Formula & System & Method & Remark & Result \\
\hline
V_O in amorphous In-Ga-Zn-O (In:Ga:Zn = 4:2:3 at. ratio) & 168-atom sample no. 2 & DD-PBE0 + transition-state theory with r2SCAN prefactors & a learned potential made the glass; not checked against measurements & activation energy of the defect's diffusivity (charge +2, 100 to 400 °C) 1.21 eV; log10 of the diffusivity's Arrhenius prefactor in cm²/s (charge +2, 100 to 400 °C) -1.1 \\
hydrogen interstitial (H_i) in amorphous Ga-Zn oxide with Ga:Zn = 5:1 & 174-atom sample no. 3 & HSE06 + transition-state theory with r2SCAN prefactors & a learned potential made the glass; the activation energy is too high, to judge by measurements & activation energy of the defect's diffusivity (charge +1, 100 to 400 °C) 1.42 eV; log10 of the diffusivity's Arrhenius prefactor in cm²/s (charge +1, 100 to 400 °C) -0.7 \\